DFT results

Task: estimate the ωB97X-D3(BJ) result for gaseous RhCl(OH)⁻ (triplet, anion of: chloro(hydroxo)rhodium).
Answer: zero-point vibrational energy (ZPVE) 0.344 eV

Task: estimate the ωB97X-D3(BJ) result for gaseous BH(OMe)⁺ (singlet, cation of: hydrido(methoxo)boron).
Answer: zero-point vibrational energy (ZPVE) 1.474 eV, harmonic frequency of the softest vibrational mode 158 cm-1 and ω_max (harmonic) 3246 cm-1